DFT results

Crystal  Symmetry  Case  Theory  Remark  ΔEf [eV]
Ca6As3O2  I4/mmm, no. 139  neutral As vacancy (VAs) (8-fold site), 33-atom simulation cell, with respect to the elemental phases  MS-B86bl  doubtful: it includes the strain energy of another functional's geometry  1.03